| formula | space group | functional | remark | mixing enthalpy with respect to R3m InGa3PSb3 and R3m InAl3PSb3 [meV per atom] |
|---|---|---|---|---|
| InAlGa2PSb3 | Cm | rSCAN | doubtful: it includes the strain energy of another functional's geometry | 1.883 |